Computed values

compound, space group, method, zero-frequency permittivity ε(0) used in polaron modelling, average LO phonon energy [meV]
MgCdTeSe, R3m, r2SCAN+rVV10, 8.5, 29